With PBE+D3(BJ), we obtain for ScSbSe2Te in R3m, No. 160 (remark: without LO-TO splitting) a top zone-centre optical mode of 255 cm^-1.